[r²SCAN on HSE06 geometries] β-Si3N4 (P63/m), Mg on Si's site next to P on Si's site, charge 0, spin 1/2, about C1 symmetry, nucleus: Si with 4 N at 1.73 to 1.74 Å, 3.31 Å from the atom with the most spin: integrated spin magnetization in the atom's Voronoi volume = 0.000 electrons